Simulation summary

We ran DD-r2SCAN on the Sc_{i} defect in diamond cubic Si (most stable geometry for each charge state) (remark: the spin is unsure) and found that its isotropic elastic dipole in charge state 0 (positive for lattice expansion) is 7.0 eV.

We ran r²SCAN on a vacancy of Si in 3C-SiC in F-43m (in its lowest form at each charge) (remark: not checked against measurements) and found that its principal value of the isotropic elastic dipole tensor, P, for q = -1 and EF = E_VBM (positive = expansive) is 3.5 eV.

We ran PBEsol on the Zr_{Al} defect in CsCl-type RuAl (remark: not checked against measurements) and found that its diagonal component of the isotropic elastic dipole tensor, P11 = P22 = P33 (positive for lattice expansion) is 10.8 eV.

When the Nb_{Ag} defect in fcc Ag is calculated with PBEsol (remark: this method missed its lab check), the diagonal component of the isotropic elastic dipole tensor, P11 = P22 = P33 (positive for lattice expansion) is 1.1 eV.